When Na/B co-doped rocksalt ZnO with 4.17% Na and 4.17% B on the cation sites (relaxed lattice parameters and positions (zero stress), one Zn44Na2B2O48 SQS, no configurational averaging) is calculated with HSE06 on r2SCAN+rVV10 geometries (remark: the same calculation in r2SCAN+rVV10 missed its lab check), the relative energy (wurtzite phase = 0) is 244.1 meV per formula unit.
When rock salt ZnO with Se on 4.17% of the anion sites (no applied stress or strain, modeled with a Zn48O46Se2 cell) is calculated with r²SCAN (remark: the same calculation in r2SCAN+rVV10 missed its lab check), the relative energy (wurtzite phase = 0) is 266.1 meV per formula unit.
When layered hexagonal (held flat) GaN with Sr on 8.33% of the cation sites and Ge on 8.33% of the cation sites (stress-free, one quasi-random Ga40Sr4Ge4N48 cell) is calculated with PBEsol (remark: not checked against measurements), the relative energy (wurtzite phase = 0) is 422.2 meV per formula unit.
We ran PBEsol on Ga/La co-doped rocksalt AlN with 8.33% Ga and 8.33% La on the cation sites (relaxed lattice parameters and positions (zero stress), one Al40Ga4La4N48 SQS, no configurational averaging) (remark: the same calculation in r2SCAN+rVV10 missed its lab check) and found that its relative energy (wurtzite phase = 0) is 395.2 meV per formula unit.
When sphalerite-structure AlN:(Zn,Ge) with 12.5 at.% Zn and 12.5 at.% Ge relative to all cations (relaxed lattice parameters and positions (zero stress), one Al36Zn6Ge6N48 SQS, no configurational averaging) is calculated with r²SCAN (remark: not checked against measurements), the relative energy (wurtzite phase = 0) is -6.9 meV per formula unit.
When zinc blende Al0.67Sc0.33N with Zn on 8.33% of the cation sites and O on 8.33% of the anion sites (stress-free, one quasi-random Al28Sc16Zn4N44O4 cell) is calculated with LDA (remark: not checked against measurements), the relative energy (wurtzite phase = 0) is 106.6 meV per formula unit.
We ran HSE06 on r2SCAN+rVV10 geometries on layered hexagonal phase of AlN containing zinc at 16.7% and germanium at 16.7% of the cation sites, constrained to stay flat (relaxed lattice parameters and positions (zero stress), one Al32Zn8Ge8N48 SQS, no configurational averaging) (remark: not checked against measurements) and found that its relative energy (wurtzite phase = 0) is 333.6 meV per formula unit.
We ran r2SCAN+rVV10 on layered hexagonal phase of AlN containing magnesium at 4.17% and germanium at 4.17% of the cation sites, constrained to stay flat (relaxed lattice parameters and positions (zero stress), one Al44Mg2Ge2N48 SQS, no configurational averaging) (remark: not checked against measurements) and found that its relative energy (wurtzite phase = 0) is 227.9 meV per formula unit.
When zinc blende Zn0.67Mg0.33O with Se on 8.33% of the anion sites (stress-free, one quasi-random Zn32Mg16O44Se4 cell) is calculated with HSE06 on r2SCAN+rVV10 geometries (remark: not checked against measurements), the relative energy (wurtzite phase = 0) is 30.4 meV per formula unit.
We ran r2SCAN+rVV10 on sphalerite-structure AlN:(Li,Hf) with 8.33 at.% Li and 16.7 at.% Hf relative to all cations (relaxed lattice parameters and positions (zero stress), one Al36Hf8Li4N48 SQS, no configurational averaging) (remark: not checked against measurements) and found that its relative energy (wurtzite phase = 0) is 125.8 meV per formula unit.
We ran r2SCAN+rVV10 on flat-constrained layered hexagonal Zn0.67Mg0.33O with 2.08% Se substitution on the anion sublattice (relaxed lattice parameters and positions (zero stress), one Zn32Mg16O47Se SQS, no configurational averaging) (remark: not checked against measurements) and found that its relative energy (wurtzite phase = 0) is 64.9 meV per formula unit.
When Ca/Ti co-doped rocksalt Al0.67Sc0.33N with 4.17% Ca and 4.17% Ti on the cation sites (relaxed lattice parameters and positions (zero stress), one Al28Sc16Ti2Ca2N48 SQS, no configurational averaging) is calculated with r²SCAN (remark: the same calculation in r2SCAN+rVV10 missed its lab check), the relative energy (wurtzite phase = 0) is 130.7 meV per formula unit.